Rb2HfI6 (space group I4/m) by r²SCAN+rVV10 => calculated density 4.92 g/cm3, energy above the convex hull of competing phases -49 meV per atom, cohesive energy (E_coh) 3.28 eV per atom